DFT results

- indium gallium aluminum phosphide InGaAlP3 (space group P3m1): PBE+D3 calculated E_g (direct) 1.068 eV
- CsCl-type TlI (space group Pm-3m): HSE06@PBE calculated E_g (direct) 2.630 eV; vs observed: TlI (Cmcm): band gap = 2.8 eV